Formula, Space group, Case, Method, Remark, Result
the transition state of the gas-phase abstraction WH2Cp2 + Cl → WHCp2 + HCl, -, doublet path, ωB97X-D3(BJ), -, W-H distance (breaking bond) 1.84 Å; W-H Mayer bond order (breaking bond) 0.48; Cl-H distance (forming bond) 1.66 Å; Cl-H Mayer bond order (forming bond) 0.38
CoSi, P213, 0.2 at.% excess Co, r2SCAN + transition-state theory with r2SCAN vibrations, this method missed its lab check on diffusion in compounds; a lower path may exist, Arrhenius activation energy at 300 °C of the net-transport (not tracer) diffusivity of Co 1.72 eV; log10 of the net-transport (not tracer) diffusivity of Co in cm²/s at 100 °C -28.8; log10 of the net-transport (not tracer) diffusivity of Co in cm²/s at 300 °C -20.6; log10 of the net-transport (not tracer) diffusivity of Co in cm²/s at 400 °C -18.4; prefactor of the net-transport (not tracer) diffusivity of Co 3e-06 cm²/s; activation volume of the net-transport (not tracer) diffusivity of Co 1.13 atomic volumes
β-Si₃N₄(0001) with surface densities of 6.0 nm⁻² for NH₂ and 6.0 nm⁻² for NH, -, "band of the C-C stretch of CH bonded to two C and Hf (mixed with the bend of CH bonded to two C and Hf; the 2nd highest in wavenumber of 3 such; 6 modes per cell) at the reacting site after the step N-H* + Hf(MeCp)2Me(OMe) → N-Hf(MeCp)2(OMe)* + CH4, simulation cell of 1.5 nm²", r2SCAN+rVV10, the product may have lower forms, mean length of the stretching bonds 1.414 Å; Cartesian force constant between the bond's two atoms (along the bond) 29.3 eV/Å²; share of the named motion in the band 52 %
gas-phase insertion Co(tmeda)Cl2 + SiH2 → Co(SiH2Cl)(tmeda)Cl, -, tmeda: tetramethylethylenediamine, PW6B95-D3(BJ)//ωB97X-D3(BJ), the same calculation in ωB97M-V missed its lab check on transition metals' reaction enthalpies, reaction enthalpy at 298 K -194.3 kJ/mol
amorphous In-Ga oxide (In:Ga = 1:5), -, "In atom (bonded to 6 O at 2.13 to 2.64 Å), defect-free, quenched sample 2", HSE06 on r2SCAN geometries, "such values missed their lab check, which had only other elements; a learned potential made the glass", quadrupole coupling C_Q of ¹¹⁵In 303 MHz
adsorbate-free wurtzite ZnO(101̄0), -, "reaction Zn* + NbF5(g) → [1 Nb in Zn's place, with 3 F adsorbed]* + ZnF2(g) at a top Zn atom (originally bonded to 3 O), cell area 1.34 nm²", RPBE//r2SCAN+rVV10, not checked against measurements, reaction energy of the conversion -0.15 eV
the aqueous equilibrium [Pt(H2O)4]²⁺ + C3H2O4²⁻ ⇌ [Pt(C3H2O4)(H2O)2] + 2 H2O, -, "ligand, in any protonation state: malonate", r2SCAN-D4/SMD//B3LYP-D4 with 12 explicit outer waters, the same calculation in ωB97M-V/SMD missed its lab check; the method's mean absolute error on like measurements is 1.9 log units, log10 of the binding constant at 25 °C 11.0
CH₃CH₂C(O)CHCCC* dissociation to CH₃CHC(O)CHCCC* + H* at the (211) surface of iridium, -, -, RPBE//rev-vdW-DF2, not checked against measurements, reaction energy (each species adsorbed separately) 0.07 eV